clean Si(111)-(2×2) adatom reconstruction, reaction Si2H6(g) → SiH3* + SiH3* (dissociative adsorption; SiH3 goes to the Si adatom and SiH3 to the Si rest atom) at an adatom and the nearest rest atom (bare Si and bare Si), 1.54 nm² surface cell by transition-state theory on HSE06-D3(BJ)//r2SCAN+rVV10 (remark: r2SCAN+rVV10 missed its lab check on barriers) → log10 of the rate constant in s⁻¹ from the adsorbed state at 800 °C 9.2, log10 of the rate constant in s⁻¹ from the adsorbed state at 1000 °C 9.5
alpha-cristobalite SiO2 (101) surface, single silanol coverage 4.9 /nm², reaction O-GaMe2* + NH3 → O-GaMe(NH2)* + CH4 (co-reactant's ligand exchange; following O-H* + GaMe3 → O-GaMe2* + CH4; the grafted Ga is bonded to one O and one OH of the surface), 1.63 nm² surface cell by transition-state theory on ωB97M-V//r2SCAN+rVV10 (remark: r2SCAN+rVV10 missed its lab check on barriers) → log10 of the rate constant in s⁻¹ from the adsorbed state at 400 °C 0.9
otherwise H-covered 4H-SiC(000-1) with bilayer steps, reaction SiH3* + H* → SiH2* + H2(g) (elimination from an adsorbed fragment; the group's H leaves with the other site's H, and its Si atom bonds to that site) at an atom of a step's edge and a top atom bonded to it (Si-SiH3 and C-H), 2.62 nm² cell by transition-state theory on r2SCAN+rVV10 (remark: not checked against measurements) → log10 of the rate constant in s⁻¹ at 1100 °C -0.4, log10 of the rate constant in s⁻¹ at 1350 °C 1.7, log10 of the rate constant in s⁻¹ at 1600 °C 3.2
fluorinated α-Al2O3(0001), with 15.3 F per nm², ligand transfer F* + Si(CH3)4 → CH3* + SiF(CH3)3, which hands CH3 to a top Al atom (originally bonded to 3 O and 3 F), 1.37 nm² cell by transition-state theory on rev-vdW-DF2//r2SCAN+rVV10 (remark: r2SCAN+rVV10 missed its lab check on barriers; a surface atom is also pulled from its site) → log10 of the rate constant (s⁻¹) from the adsorbed state at 150 °C -23.1, log10 of the rate constant (s⁻¹) from the adsorbed state at 250 °C -16.1, log10 of the rate constant (s⁻¹) from the adsorbed state at 350 °C -11.3
clean (10-10) surface of GaN, reaction Be (adatom) + Ga (top layer) → Be (top layer) + Ga (adatom) (an adatom's exchange into the top layer), 1.32 nm² surface cell by transition-state theory on HSE06-D3(BJ)//r2SCAN+rVV10 (remark: not checked against measurements) → log10 of the rate constant in s⁻¹ at 700 °C 10.6, log10 of the rate constant in s⁻¹ at 900 °C 11.0, log10 of the rate constant in s⁻¹ at 1100 °C 11.3
otherwise clean Ge(001)-2x1 strained in plane by −3.0%, reaction H* + H* → H2(g) (recombinative desorption) at the two atoms of one dimer (Ge-H and Ge-H), 2.41 nm² surface cell by transition-state theory on RPBE//r2SCAN+rVV10 (remark: r2SCAN+rVV10 missed its lab check on barriers; a higher saddle may lie on the way; other bonds change too; the surface rearranged as it relaxed) → log10 of the rate constant in s⁻¹ at 300 °C -0.9, log10 of the rate constant in s⁻¹ at 400 °C 1.3, log10 of the rate constant in s⁻¹ at 500 °C 2.9
clean (10-10) surface of GaN, reaction AlCl3(g) → AlCl2* + Cl* (dissociative adsorption; AlCl2 goes to the Ga atom and Cl to the N atom) at two bonded surface atoms (bare Ga and bare N), 1.32 nm² surface cell by transition-state theory on r2SCAN+rVV10 (remark: this method missed its lab check on barriers) → log10 of the rate constant in s⁻¹ from the adsorbed state at 700 °C -8.0, log10 of the rate constant in s⁻¹ from the adsorbed state at 900 °C -4.3, log10 of the rate constant in s⁻¹ from the adsorbed state at 1100 °C -1.8
H-passivated Si(001)-2×1, except at the reaction site, with a single P atom in the closest non-bonded top-layer site of the same type, reaction Cl* + H* → HCl(g) (recombinative desorption) at neighbouring atoms of two dimers in one row (Si-Cl and Si-H), no H bonded to P, surface unit cell of 2.36 nm² by transition-state theory on RPBE//r2SCAN+rVV10 (remark: r2SCAN+rVV10 missed its lab check on barriers; a lower path may exist; the products lie above the transition state) → log10 of the rate constant in s⁻¹ at 400 °C -6.0, log10 of the rate constant in s⁻¹ at 600 °C -1.4, log10 of the rate constant in s⁻¹ at 800 °C 1.5, log10 of the rate constant in s⁻¹ at 1000 °C 3.4
otherwise H-covered Si(110), reaction I* + H* → HI(g) (recombinative desorption) at two bonded surface atoms (Ge-I and Ge-H), 1.25 nm² cell by transition-state theory on rev-vdW-DF2//r2SCAN+rVV10 (remark: r2SCAN+rVV10 missed its lab check on barriers; the products lie above the transition state) → log10 of the rate constant in s⁻¹ at 400 °C 0.7, log10 of the rate constant in s⁻¹ at 600 °C 3.6, log10 of the rate constant in s⁻¹ at 800 °C 5.5, log10 of the rate constant in s⁻¹ at 1000 °C 6.8
Rh(111) + 9.1 F nm⁻² (terrace), etch step *RhF3 + *F → RhF4(g) (the Rh is an adatom, and takes F from the terrace), 0.99 nm² surface cell by transition-state theory on r2SCAN+rVV10 (remark: not checked against measurements; r2SCAN+rVV10's magnetism here may be an artefact; the products lie above the transition state) → log10 of the rate constant for crossing the barrier (in s⁻¹) at 25 °C 10.9, log10 of the rate constant for crossing the barrier (in s⁻¹) at 250 °C 11.6, log10 of the rate constant for crossing the barrier (in s⁻¹) at 600 °C 12.0
bixbyite-structure Y2O3(111) surface hydroxylated with 3.1 bridge-bonded OH per nm², reaction O-H* + MoO2Cl2 → O-MoO2Cl* + HCl (first ligand exchange), 1.94 nm² surface cell by transition-state theory on r2SCAN+rVV10 (remark: this method missed its lab check on barriers; a higher saddle may lie on the way; a lower path may exist) → log10 of the rate constant in s⁻¹ from the adsorbed state at 100 °C -11.4, log10 of the rate constant in s⁻¹ from the adsorbed state at 200 °C -6.2, log10 of the rate constant in s⁻¹ from the adsorbed state at 300 °C -2.8, log10 of the rate constant in s⁻¹ from the adsorbed state at 400 °C -0.4
Al(111) + 5.4 Cl nm⁻² (terrace), etch step *AlCl2 + *Cl → AlCl3(g) (the Al is an adatom, and takes Cl from the terrace), 1.10 nm² surface cell by transition-state theory on rev-vdW-DF2//r2SCAN+rVV10 (remark: not checked against measurements; the products lie above the transition state) → log10 of the rate constant for crossing the barrier (in s⁻¹) at 25 °C 10.6, log10 of the rate constant for crossing the barrier (in s⁻¹) at 250 °C 11.4, log10 of the rate constant for crossing the barrier (in s⁻¹) at 600 °C 11.8
β-Si3N4(0001) with 6.0 NH2 and 6.0 NH per nm², reaction N-H* + N-Hf(NMe2)3* → (N)2Hf(NMe2)2* + HNMe2 (later ligand exchange; following N-H* + Hf(NMe2)4 → N-Hf(NMe2)3* + HNMe2; the grafted Hf is bonded to one NH and one NH2 of the surface), 1.50 nm² cell by transition-state theory on r2SCAN+rVV10 (remark: this method missed its lab check on barriers; the products lie above the transition state) → log10 of the rate constant in s⁻¹ at 100 °C 5.4, log10 of the rate constant in s⁻¹ at 200 °C 6.9, log10 of the rate constant in s⁻¹ at 300 °C 7.9, log10 of the rate constant in s⁻¹ at 400 °C 8.6
H-covered Si(001)-2×1, strained by −3.0% in its plane, reaction Sn (second layer) + Si (top layer) → Sn (top layer) + Si (second layer) (direct exchange between the top two layers; the two bonded atoms swap places directly, with no adatom or vacancy to help), 2.22 nm² cell by transition-state theory on RPBE//r2SCAN+rVV10 (remark: not checked against measurements) → log10 of the rate constant in s⁻¹ at 400 °C -1.9, log10 of the rate constant in s⁻¹ at 600 °C 1.7, log10 of the rate constant in s⁻¹ at 800 °C 4.0, log10 of the rate constant in s⁻¹ at 1000 °C 5.6
hydroxylated m-HfO2(-111), OH_t = 2.3 nm⁻² and OH_br = 2.3 nm⁻² (t = terminal, br = bridging), reaction Ru(chd)(CO)3 → Ru(chd)(CO)2* + CO (neutral ligand's displacement; chd = 1,3-cyclohexadiene), 1.31 nm² surface cell by transition-state theory on rev-vdW-DF2//r2SCAN+rVV10 (remark: not checked against measurements) → log10 of the rate constant in s⁻¹ from the adsorbed state at 100 °C -3.2, log10 of the rate constant in s⁻¹ from the adsorbed state at 200 °C 0.4, log10 of the rate constant in s⁻¹ from the adsorbed state at 300 °C 2.7, log10 of the rate constant in s⁻¹ from the adsorbed state at 400 °C 4.4
ZnF2(110) surface, ligand transfer F* + AlCl(CH3)2 → Cl* + AlF(CH3)2, which hands Cl to a top Zn atom (originally bonded to 5 F), 1.65 nm² surface cell by transition-state theory on RPBE//r2SCAN+rVV10 (remark: r2SCAN+rVV10 missed its lab check on barriers; a higher saddle may lie on the way; a lower path may exist; the products lie above the transition state) → log10 of the rate constant (s⁻¹) from the adsorbed state at 150 °C 7.4, log10 of the rate constant (s⁻¹) from the adsorbed state at 250 °C 8.3, log10 of the rate constant (s⁻¹) from the adsorbed state at 350 °C 9.0